DFT results

a free-standing (010) film of 6 cation layers cut from monoclinic (P21/c) HfO2, at +1.5% biaxial strain, bare | r²SCAN+rVV10 (remark: this method missed its lab check) | change from the bulk in the spacing between cation layers 1 and 2 (counted from the surface, mean of both faces): -8.2 % | change from the bulk in the spacing between cation layers 2 and 3 (counted from the surface, mean of both faces): 2.1 % | change from the bulk in the spacing between cation layers 3 and 4 (counted from the surface, mean of both faces): -0.8 %
substrate-free Hf$_{0.5}$Zr$_{0.5}$O$_2$ film with a thickness of 5 cation layers, cut parallel to the (111) plane of the polar Pca21 crystal, polar along c, Hf and Zr ordered in alternate layers, positive face carrying 1 extra OH⁻ and negative face 1 extra H⁺ per 45 Å² | r²SCAN+rVV10 (remark: not checked against measurements) | change from the bulk in the spacing between cation layers 1 and 2 (counted from the polarization's positive face): 0.4 % | change from the bulk in the spacing between cation layers 2 and 3 (counted from the polarization's positive face): -0.3 % | change from the bulk in the spacing between cation layers 3 and 4 (counted from the polarization's positive face): 0.0 % | change from the bulk in the spacing between cation layers 4 and 5 (counted from the polarization's positive face): -0.4 %
slab model of the antipolar orthorhombic Pbca ZrO$_2$ (001) surface (free-standing, 6 cation layers), indexed with a = 10.1 Å, b = 5.3 Å, c = 5.1 Å, coverage of 5 H$_2$O per 53 Å² on each surface | r²SCAN+rVV10 (remark: not checked against measurements; some molecules are loosely bound and turn easily; sensitive to the arrangement of H) | change from the bulk in the spacing between cation layers 1 and 2 (counted from the face with the higher vacuum level): 0.6 % | change from the bulk in the spacing between cation layers 2 and 3 (counted from the face with the higher vacuum level): -0.1 % | change from the bulk in the spacing between cation layers 3 and 4 (counted from the face with the higher vacuum level): 0.0 % | change from the bulk in the spacing between cation layers 4 and 5 (counted from the face with the higher vacuum level): -0.2 % | change from the bulk in the spacing between cation layers 5 and 6 (counted from the face with the higher vacuum level): -0.2 %